First-principles data

According to r2SCAN+rVV10, AlGeTe in R-3m (at 300 K) has an a-axis κ<sub>ph</sub> within one 100 nm crystallite of 12 W m⁻¹ K⁻¹, an intragrain lattice thermal conductivity along b for a grain size of 100 nm of 12 W m⁻¹ K⁻¹ and a lattice thermal conductivity κ<sub>L</sub> of an individual 100 nm crystallite along the c axis of 0.82 W m⁻¹ K⁻¹.
At the r2SCAN level, La2ZnPtO6 in P21/c (at 600 K) shows an a-axis κ<sub>ph</sub> within one 100 nm crystallite of 2.0 W m⁻¹ K⁻¹, an intragrain lattice thermal conductivity along b for a grain size of 100 nm of 1.8 W m⁻¹ K⁻¹ and a lattice thermal conductivity κ<sub>L</sub> of an individual 100 nm crystallite along the c axis of 2.1 W m⁻¹ K⁻¹.
According to r2SCAN+rVV10, ZnBeTe<sub>2</sub> in No. 8 (for T = 600 K) has an a-axis κ<sub>ph</sub> within one 100 nm crystallite of 3.6 W m⁻¹ K⁻¹, an intragrain lattice thermal conductivity along b for a grain size of 100 nm of 4.8 W m⁻¹ K⁻¹ and a lattice thermal conductivity κ<sub>L</sub> of an individual 100 nm crystallite along the c axis of 3.6 W m⁻¹ K⁻¹.
According to r2SCAN, Sr<sub>3</sub>SmRhO<sub>6</sub> in No. 167 (for T = 300 K) has an a-axis κ<sub>ph</sub> within one 100 nm crystallite of 2.8 W m⁻¹ K⁻¹, an intragrain lattice thermal conductivity along b for a grain size of 100 nm of 2.8 W m⁻¹ K⁻¹ and a lattice thermal conductivity κ<sub>L</sub> of an individual 100 nm crystallite along the c axis of 4.8 W m⁻¹ K⁻¹.